First-principles data

| Crystal | Space group | System | experiment | Functional | Remark | Result |
|---|---|---|---|---|---|---|
| Y2AlGaO6 | R3, #146 | - | - | MACE-MPA-0 (machine-learned potential) | - | bulk modulus 121 GPa |
| GaIn2BN4 | Pm, #6 | - | - | hybrid DFT (HSE06) | - | calculated band gap 1.4 eV |
| RuCo3PdSi10 | Imm2, #44 | - | - | rSCAN | - | calculated band gap 0.0 eV |
| cadmium monosulfide (CdS) | R3m, #160 | - | CdS (wurtzite, P63mc): formation enthalpy -144.3 kJ/mol (298 K) | PET-MAD-S 1.6 (machine-learned potential) | - | formation energy -0.8 eV per atom |
| tantalum nickel sulfide (Ta2NiS5) | Cmcm, #63 | - | - | PBE+D3(BJ) | - | lowest optical phonon at the zone centre (negative if imaginary) 41.30 cm⁻¹ |
| pyrolusite (manganese(IV) oxide) | - | -1% equibiaxial strain in (001) | - | DFT (PBEsol) | - | strain normal to the (001) plane 0.748 % |
| Pt2CuAl | P4/mmm, #123 | -1% equibiaxial strain in (100) | - | DFT (PBE) | - | density of states within about 0.2 eV of the Fermi level 0.192 states/eV per atom; mean Fermi velocity 6.044 10⁵ m/s; energy relative to the unstrained cell 2.653 meV/atom; mean in-plane stress, positive in tension -3.033 GPa |
| HfTi3O8 | Cm, #8 | -0.5% equibiaxial strain in (100) | - | PW91 | doubtful | hole mass (harmonic mean over directions) 4.000 m_e |